Computed values

Interstitial Si in β-Si3N4 (space group P63/m) (charge -1, spin 1/2, about Cs symmetry, nucleus: N with 3 Si at 1.74 to 1.76 Å, 3.07 Å from the atom with the most spin, mean of 2 alike) was studied in DD-PBE0 on HSE06 geometries, where its isotropic ¹⁴N hyperfine coupling a equals 3.60 MHz, its axial ¹⁴N hyperfine coupling b (A∥ = a + 2b) equals 0.89 MHz, its quadrupole coupling eQVzz/h of ¹⁴N equals -2.43 MHz and its net spin on the atom (in its Voronoi cell) equals 0.023 electrons. A defect pair of a missing gallium atom and a missing nitrogen atom in gallium mononitride (charge +3, spin 3/2, about Cs symmetry, nucleus: N with 3 Ga at 1.93 to 1.94 Å, with the most spin, mean of 3 alike) was studied in r2SCAN on HSE06 geometries (remark: a state with opposed spins is lower; the ground state is unsure; in a test radical the isotropic part was over 25% off the all-electron value), where its isotropic ¹⁴N hyperfine coupling a equals 19.7 MHz and its axial ¹⁴N hyperfine coupling b (A∥ = a + 2b) equals 12.7 MHz. Within PBEsol on HSE06 geometries, C on Al's site in wurtzite AlN (space group P63mc) (charge 0, spin 1/2, about Cs symmetry, nucleus: N with 1 C at 1.48 Å and 3 Al at 1.94 to 2.03 Å, 1.48 Å from the atom with the most spin) is found to have an isotropic ¹⁴N hyperfine coupling a of -2.29 MHz, an axial ¹⁴N hyperfine coupling b (A∥ = a + 2b) of 1.90 MHz, a quadrupole coupling eQVzz/h of ¹⁴N of 3.03 MHz and a net spin on the atom (in its Voronoi cell) of 0.039 electrons. Carbon incorporated on the nitrogen sublattice in sinoite (disilicon dinitride oxide) (charge 0, spin 1/2, about C1 symmetry, nucleus: N with 3 Si at 1.72 to 1.73 Å, 2.82 Å from the atom with the most spin) was studied in DFT-HSE06, where its isotropic ¹⁴N hyperfine coupling a equals 7.15 MHz, its axial ¹⁴N hyperfine coupling b (A∥ = a + 2b) equals 1.61 MHz, its quadrupole coupling eQVzz/h of ¹⁴N equals -2.17 MHz, its field-gradient asymmetry η equals 0.09, its net spin on the atom (in its Voronoi cell) equals 0.030 electrons and its net s spin on the atom (in its PAW sphere) equals 0.003 electrons.